Computed values

| Formula | Space group | System | Functional | Remark | Result |
|---|---|---|---|---|---|
| BaGa2O4 | P6322 | lattice fixed to that of BaAl2O4 | DFT-HSE06 | - | mean distance to the nearest neighbour 1.946 Å; mean distance from the Ga site to its 4 nearest neighbours 1.810 Å |
| In2PSb | R3m | - | DFT-r2SCAN | - | density 5.236 g/cm³; mean distance to the nearest neighbour 2.650 Å; lattice constant a 4.404 Å; lattice constant c 43.32 Å; mean distance from the In site to its 4 nearest neighbours 2.704 Å |
| In5AlGa2N8 | Cm | - | DFT-PBEsol | - | formation energy -0.27 eV/atom |
| GaAl2BAs4 | R3m | - | optB86b-vdW | doubtful: the gap is so narrow that the bands may be inverted | mean electron effective mass 0.09 m_e |
| ZnC2N2S2 | C2/m | - | rVV10 | doubtful | hole mass (harmonic mean over directions) 1.039 m_e |
| Ta2Nb3 | Fmmm | - | TM | - | volume 17.9 Å³/atom |
| CsKFeGeTe4 | I222 | - | r2SCAN+rVV10 | - | mean electron effective mass 0.45 m_e |
| TlAgSe | P4/nmm | - | SG4 | without LO-TO splitting | highest zone-center phonon frequency 146 cm-1 |